gas-phase reaction Hf(CH3O)3Cp + SiH(OSiH3)3 → Hf(Si(OSiH3)3)(CH3O)3 + CpH, second reactant: a molecular model of a hydride; surface modeled: silica by PW6B95-D3(BJ)//ωB97X-D3(BJ) (remark: not checked against measurements; another of the model's groups binds in the highest saddle, which may lie too low) → ΔH‡ (298 K, singlet path, vs. separated reactants) 223.8 kJ mol⁻¹
Bi$_3$SbTe$_6$ (space group R$\bar{3}$m), $\mathrm{Zn_{i}}$ defect, atomically ordered alloy by hybrid DFT (HSE06) (remark: a lower state may be missing; spin-orbit coupling matters here, and is left out; this method missed its lab check) → (+2/0) CTL above the VBM 0.52 eV, (+2/0) CTL below the CBM 0.20 eV
N-terminated ε-TaN(10$\bar{1}$1) with Cu in place of one N atom 2.4 Å below the surface by RPBE on rescaled rev-vdW-DF2 geometries (remark: the same calculation in rev-vdW-DF2 missed its lab check on pure metals) → substitution energy E$_{sub}$, Cu on N site, μ_Cu = μ(bulk Cu), μ_N = μ(NH$_3$, gas) − 3/2 μ(H$_2$) 5.28 eV, energy of the impurity at this site relative to the same kind of site 4.8 Å deep (negative means more stable here) -0.75 eV
amorphous phase of In-Ga-Zn-O with 1:4:1 cation stoichiometry, O atom (bonded to 2 In and 1 Ga; 3.05 Å from the defect) at interstitial H (charge -1; as a hydroxyl; nearest metals Zn at 2.7 Å, In at 2.7 Å, In at 3.1 Å, Zn at 3.2 Å and Ga at 3.3 Å) by DFT (r2SCAN) (remark: such values missed their lab check; a learned potential made the glass; metals trap two of the electrons, and in HSE06 such forms are almost never as stable as charge +1) → ¹⁷O C_Q 4.55 MHz, quadrupolar asymmetry 0.13
bare (101) surface of anatase TiO$_2$, C atom (bonded to 2 H, C and Al, and to Ti of the surface) of intact adsorbed AlEt3, 0.86 nm⁻² coverage by r2SCAN+rVV10 (remark: at best metastable, as a reacted form is lower) → C–H bond length 1.10 Å, bond length d(C-C) 1.54 Å, C–Al bond length 2.10 Å, C(adsorbate)-Ti(surface) bond distance 2.46 Å, Δz above the uppermost heavy atom of the adsorbate-free surface 1.7 Å
one Fe atom on free-standing monolayer h-BN with a six-atom hole (one ring) whose 6 rim atoms each carry one H by r2SCAN+rVV10 (remark: this method missed its lab check) → E$_{TS}$ − E$_{free}$ atom for penetration through the sheet 0.00 eV, energy at the through-sheet saddle point with respect to an adatom on the defect-free sheet 0.39 eV
amorphous phase of In-Ga-Zn-O with 3:1:1 cation stoichiometry, O atom (bonded to 1 In and 2 Ga; 3.76 Å from the defect) at an O vacancy (charge +2; the missing O was bonded to 4 In; nearest metals In at 2.2 Å, In at 2.5 Å, In at 2.6 Å, In at 2.7 Å and In at 3.1 Å) by LAK on r2SCAN geometries (remark: such values missed their lab check; a learned potential made the glass) → ¹⁷O C_Q 4.75 MHz
gaseous MgCp(iPr), name: (cyclopentadienyl)(isopropyl)magnesium by CCSD(T)//ωB97X-D3(BJ) (remark: not checked against measurements; the ion is at best metastable) → adiabatic electron affinity EA_ad -0.01 eV, vertical detachment energy of the anion 0.45 eV